Crystal & Space group & Method & Result \\
\hline
1T-tin(IV) selenide & - & r²SCAN+rVV10 & indirect exciton binding energy including ionic screening 0.0188 eV; E$_{b}$ (lowest exciton, electronic + ionic screening) 0.0188 eV; ground-state exciton radius with lattice screening 23.9 angstrom; relative reduction in binding energy of the lowest exciton (direct or indirect) due to ionic screening 55 %; energy below which phonons contribute 90% of the ionic screening 26 meV \\
trigonal ZrSeS & P3m1 & r²SCAN+rVV10 & indirect exciton binding energy including ionic screening 0.0108 eV; E$_{b}$ (lowest exciton, electronic + ionic screening) 0.0108 eV; ground-state exciton radius with lattice screening 25.1 angstrom; relative reduction in binding energy of the lowest exciton (direct or indirect) due to ionic screening 78 %; energy below which phonons contribute 90% of the ionic screening 40 meV \\
rhombohedral GaS (gallium(II) sulfide) & R$\bar{3}$m & r²SCAN+rVV10 & indirect exciton binding energy including ionic screening 0.0801 eV; E$_{b}$ (lowest exciton, electronic + ionic screening) 0.0801 eV; ground-state exciton radius with lattice screening 10.7 angstrom; energy below which phonons contribute 90% of the ionic screening 44 meV; relative reduction in binding energy of the lowest exciton (direct or indirect) due to ionic screening 33 % \\